- Ba2CuRuO6 (I4/mmm): HSE06 hybrid DFT theoretical bandgap 0.00 eV
- C10H23N2O2PS2 (P-1): r2SCAN+rVV10 electron mass 12° off the [101] direction 6.5 m_e, electron mass 19° off the [10−1] direction 9.6 m_e, me* at 21° from the (010) plane normal 19 m_e
- K2CoCl4F2 (C2/m): HSE06 hybrid DFT magnitude of the largest Co magnetic moment within atomic spheres 1.15 Bohr magnetons
- SrNiTiS3 (P21/m): r2SCAN meta-GGA mean Bader charge on strontium atoms 1.51 e, mean Bader charge on nickel atoms 0.29 e, mean Bader charge on titanium atoms 1.74 e, mean Bader charge on sulfur atoms -1.18 e
- Ti4AuInN2 (P-6m2): r2SCAN meta-GGA DOS(EF) (with SOC) 0.53 per eV per atom
- beta-strontium monouranate: r2SCAN meta-GGA splitting of the top two valence bands 0.00 eV
- KAgBeF5 (C2/c): r2SCAN meta-GGA V/N 14.3 Å³ per atom
- SrIrPtGa2 (P4/nmm): r2SCAN meta-GGA CIELAB lightness L* 83, color coordinate a* -4, yellowness (b*) 6, CIELAB chroma C* 7
- Mg2Ga4Al (I4/mmm): r2SCAN meta-GGA unscreened plasma frequency 5.00 eV, root-mean-square Fermi velocity 8.89 ×10⁵ m/s, bulk resistivity × electron mean free path 18.6 ×10⁻¹⁶ Ω m², minimum plasma energy ħω_p 3.97 eV, maximum plasma frequency 5.44 eV, product of bulk resistivity and mean free path (ρ0λ) along the optimal axis 16.1 ×10⁻¹⁶ Ω m²
- Sc5Rh3 (Cmmm): r2SCAN meta-GGA unscreened plasma frequency 3.06 eV, root-mean-square Fermi velocity 4.53 ×10⁵ m/s, bulk resistivity × electron mean free path 25.1 ×10⁻¹⁶ Ω m², minimum plasma energy ħω_p 2.36 eV, maximum plasma frequency 3.91 eV, product of bulk resistivity and mean free path (ρ0λ) along the optimal axis 16.1 ×10⁻¹⁶ Ω m²
- Eu5Sn3S12 (Pmc21): r2SCAN meta-GGA DOS(EF) (with SOC) 1.27 per eV per atom
- Ni5Cu2SiB2 (P4/mbm): r2SCAN meta-GGA V/N 9.8 Å³ per atom
- WH (tungsten monohydride) (P63/mmc): r2SCAN meta-GGA elastic tensor component C11 507 GPa, elastic tensor component C12 231 GPa, elastic tensor component C13 198 GPa, elastic tensor component C33 575 GPa, elastic tensor component C44 208 GPa
- Y2MgAu4Zn3 (P-4m2): r2SCAN meta-GGA interband imaginary permittivity ε″ at 3 eV 6.9, interband imaginary permittivity ε″ at 5 eV 7.0
- YCo3ZnB (P6/mmm): r2SCAN meta-GGA average cobalt spin moment with its induced spin polarisation included 0.73 Bohr magnetons
- SrCa2 (I4/mmm): r2SCAN meta-GGA magnetization 0.014 T, spin polarization at the Fermi level -6 %